Calculated properties

Mn at the (11-24)[1-100] symmetric tilt grain boundary in hcp Ru, substituting for Ru, 1.55 solute atoms per nm² by LDA + Landauer transport (remark: the same calculation in r2SCAN missed its lab check on pure metals' clean boundaries; what a magnetic solute adds depends strongly on the functional; may not be converged) -> specific resistance added to the clean boundary's -0.034 fΩ m², specific resistance 0.701 fΩ m², mean electron reflection probability 55.2 %, Landauer conductance per area 0.7884 ×10¹⁵ S/m²
Al₃Ru₂ in I4/mmm, Zn diffusing by the vacancy mechanism, replacing aluminum, with an aluminum-site vacancy as its partner by optB86b-vdW on r2SCAN geometries (remark: not checked against measurements; an upper bound; activation energies built on it missed their lab check) -> migration barrier (within the (001) plane) 0.79 eV, upper bound on the migration barrier (in all three dimensions) 3.00 eV, top of the highest hop in which the guest moves (above the lowest guest-vacancy pair) 0.40 eV
rutile germanium dioxide, oxygen divacancy (VO–VO), charge +1, spin 1/2, about C2h symmetry, nucleus: O with 3 Ge at 1.87 to 1.92 Å, 4.45 Å from the atom with the most spin, mean of 2 alike by HSE06 -> isotropic ¹⁷O hyperfine coupling a -3.03 MHz, axial ¹⁷O hyperfine coupling b (A∥ = a + 2b) -0.44 MHz, quadrupole coupling eQVzz/h of ¹⁷O 7.97 MHz, field-gradient asymmetry η 0.09, net spin on the atom (in its Voronoi cell) 0.003 electrons, net p spin on the atom (in its PAW sphere) 0.002 electrons
the reaction CHC* → CH* + C* on Ir(100) by optB88-vdW//rev-vdW-DF2 (remark: the same calculation in rev-vdW-DF2 missed its lab check) -> activation barrier from the adsorbed reactant 1.40 eV
substitutional Se at the N dangling-bond site (two Si neighbours) close to the Si₃N₄/GaN polar-face interfaces, a-Si₃N₄/GaN(0001̄) N-face, interface 2, 2.5 Å into the a-Si₃N₄ by HSE06 (remark: one site in one model; this method missed its lab check) -> isotropic Se-77 hyperfine coupling of the atom with the most spin (charge state +1) 228.7 MHz
elementary step RuCl₂(CO)₃* → RuCl(CO)₃* + Cl* on RuAl(100) (Al termination) with CH₃ pre-adsorbed at 5.6 per nm², 1.07 nm² surface supercell by harmonic transition-state theory on RPBE//rev-vdW-DF2 (remark: the layer rearranges into a higher form than its reference, and a lower one may exist; any barrier to entering the layer is left out; may be too fast, as any rise to the separated fragments isn't counted) -> log10 of the reaction probability per collision from the gas (300 °C, if the layer doesn't block it) -10.3
Si₀.₅Ge₀.₅(100), dimers OH-terminated on Si and H-terminated on Ge, alternating sides along the row, band of the Hf-O stretch of O bonded to Hf and Si (mixed with the motion of the slab's own bonds; one mode per cell) at the reacting site after the step O-H* + Hf(NMe2)4 → O-Hf(NMe2)3* + HNMe2, 1.2 nm² supercell by rev-vdW-DF2 (remark: not checked against measurements; one random arrangement of the alloy; the product may have lower forms) -> infrared intensity (per cell, field normal to the surface) 9.2 km/mol
C on O's site with added H near the interface of amorphous Al2O3 on amorphous In3GaZn2O8, 5.3 Å into the amorphous In3GaZn2O8 from interface 1 by HISS (remark: one site in one model; includes a wider rearrangement of the stack; an unsure charge correction; the passivant doesn't stay bonded at the defect; its depth differs with its charge; not checked against measurements) -> passivation reaction energy (negative if exothermic) exchanging atoms with H2 molecules (Fermi level at mid-gap of amorphous In3GaZn2O8) -2.09 eV